Mo_Si in PtSi(011) (Si termination, depth 5.1 Å), lattice parameters b < a < c / BEEF-vdW on rescaled rev-vdW-DF2 geometries (remark: the same calculation in rev-vdW-DF2 missed its lab check on pure metals) / Mo-for-Si substitution energy vs. solid molybdenum and silicon: 3.06 eV
bulk crystalline NiCl2 in R-3m, etch reaction NiCl2(s) + 2 HNMe2(g) → Ni(NMe2)2(g) + 2 HCl(g) / r2SCAN+rVV10 (remark: its electronic state is in doubt) / overall ΔE per removed atom: 4.32 eV
amorphous In-Ga-Zn oxide (In:Ga:Zn = 1:4:1), Zn atom (neighbours O at 1.91, 1.98, 1.99 and 2.00 Å; nearest metal In at 2.99 Å; 2.2 Å from the defect) at an O vacancy (charge +1; the missing O was bonded to 2 Ga and 1 Zn; nearest metals Ga at 1.8 Å, Ga at 1.9 Å, Zn at 2.2 Å, Zn at 3.6 Å and Zn at 3.7 Å) / HSE06 on r2SCAN geometries (remark: a learned potential made the glass; this form is never the stable one in HSE06) / s-projected atomic spin population (PAW sphere): -0.001 electrons / p-projected spin density integrated over the atomic PAW sphere: 0.000 electrons / d component of the site-projected spin magnetisation (PAW sphere): 0.006 electrons
gas-phase dissociation GeH2(OMe) → GeH(OMe) + H / r2SCAN-D4//ωB97X-D3(BJ) (remark: not checked against measurements) / bond dissociation energy at 0 K: 1.89 eV
low-density amorphous InGaZnO4 (4.75 g/cm³), O atom (neighbours Ga at 1.82 Å (which has 4 O), Zn at 1.94 Å (4 O), In at 2.04 Å (4 O)), melt-quench model no. 2, without defects, 1 eV smearing, energy calibration from the experimental ZnO peak position / LAK with a full core hole on r2SCAN geometries (remark: not checked against measurements; a learned potential made the glass) / O K-edge absorption intensity at the top of peak 1 of 2 (as a cross section): 1.11 Mb / σ_abs at O K-edge peak 2 of 2: 0.48 Mb
cubic indium oxide, O_i–Ti_In pair, charge 0, spin 1/2, on the In site with 6 O at a mean 2.19 Å, about C1 symmetry, nucleus: In with 6 O at 2.13 to 2.25 Å, 3.03 Å from the atom with the most spin / HSE06 (remark: this charge is never the stable one; the isotropic part lacks core polarization) / principal ¹¹⁵In hyperfine coupling constant of smallest magnitude: -44.1 MHz / principal ¹¹⁵In hyperfine coupling constant of intermediate magnitude: -44.4 MHz / ¹¹⁵In hyperfine A-tensor eigenvalue with the largest absolute value: -48.6 MHz
NMe3 adsorbed on amorphous Si2N2O with 1.7 NH2, 3.4 OH and 3.4 NH per nm², associative (non-dissociative) adsorption at 0.85 nm⁻² / rev-vdW-DF2//r2SCAN+rVV10 (remark: not checked against measurements; one small patch, and a learned potential made the glass; the surface is metastable, as it has a lower form) / E_ads (negative for stable adsorption): -0.61 eV
bare In0.5Ga0.5As(110), surface As atom (bonded to Ga and 2 In; level with the surface's top heavy atom; one of 3 alike) / r2SCAN ΔSCF on r2SCAN+rVV10 geometries (remark: its lab check passed, but had no case like this; the alloy is an ordered stand-in) / As 3d5/2 core-level shift with respect to the substrate line: -0.18 eV / As 3d5/2 CLS in the initial-state approximation, relative to the substrate peak: -0.22 eV / ΔBE_final(As 3d5/2) vs. substrate peak: 0.04 eV
lone W adatom at a step of Cu(100) whose edge runs along a close-packed row / r2SCAN+rVV10 (remark: this method missed its lab check on barriers; the adatom is metastable, as it's lower once it enters or rearranges the surface; functionals disagree on its spin) / terrace migration energy for hopping, upper terrace: 0.567 eV / diffusion barrier for hopping along the lower step edge: 0.416 eV / step-descent barrier by hopping, from the upper step edge: 1.130 eV / Ehrlich–Schwoebel barrier for hopping (step-descent saddle energy minus terrace saddle energy): 0.660 eV / Ea for step descent by exchange (initial state at the upper step edge): 0.365 eV / ESB for descent by exchange (descent transition state relative to terrace transition state): -0.104 eV
Si0.5Ge0.5(100)-(2×1), with one H on each dimer atom, after replacing 4.9 H per nm² by I, removal of one surface atom as SiI(g), 1.23 nm² cell / RPBE//r2SCAN+rVV10 (remark: not checked against measurements; an upper bound; one random arrangement of the alloy) / energy of removal at the most favourable site found, using surface ligands where any are needed: 3.88 eV
NH3 adsorbed on bare tetragonal W2N(001), of the β-Mo2N type, coverage 0.68 per nm², intact / RPBE (remark: the surface is metastable, as it has a lower form) / shortest adsorbate–surface N–W distance: 2.29 Å
PH3 on hydroxylated β-Ga2O3(010) carrying 5.8 on-top and 5.8 bridging OH groups per square nanometre, associative (non-dissociative) adsorption at 0.73 nm⁻² / r2SCAN+rVV10 / slab deformation energy: 0.14 eV / adsorbate preparation energy: 0.03 eV / interaction energy between the distorted adsorbate and distorted surface: -0.64 eV / nonlocal dispersion contribution to the adsorption energy: -0.21 eV / ΔE_ZPE on adsorption: 0.07 eV / maximum adsorbate vibrational wavenumber (harmonic approximation): 2451 cm⁻¹
an adlayer of atomic N on Ir(111), 1.03 nm² cell / harmonic free energies on rev-vdW-DF2 (remark: rough, and ignores reactions) / θeq at 200 °C and 10 Pa N2: 0.0 per nm² / θeq at 300 °C and 10 Pa N2: 0.0 per nm² / θeq at 400 °C and 10 Pa N2: 0.0 per nm²
carbon–magnesium neutral-atom pair in isolation, state: lowest found, energy reference: free atoms / scalar-relativistic ωB97M-V (remark: not checked against measurements) / potential energy of interaction with the atoms 1.3 Å apart: 7.828 eV / potential energy of interaction with the atoms 1.4 Å apart: 4.688 eV / potential energy of interaction with the atoms 1.5 Å apart: 2.337 eV / potential energy of interaction with the atoms 1.6 Å apart: 0.771 eV / potential energy of interaction with the atoms 1.8 Å apart: -0.847 eV / potential energy of interaction with the atoms 2 Å apart: -1.347 eV
RuAl (ruthenium aluminide) in Pm-3m, #221, isolated [111] nanowire with a diameter of 1.33 nm, made, wire stoichiometry Al27Ru27, 54 atoms in the 1D unit cell / RPBE on rescaled r2SCAN geometries (remark: functionals differ widely on its moments) / density of states at the Fermi level: 1.15 states/(eV atom)
gaseous butanethiol (BuSH), C atom (bonded to 2 H, C and S), molecule in vacuo / RPBE ΔSCF on r2SCAN+rVV10 geometries / C 1s core ionization energy (vacuum-level reference, calibrated using one measured peak): 291.21 eV / C 1s CLS relative to C coordinated to 4 H in an isolated CH4 molecule: 0.37 eV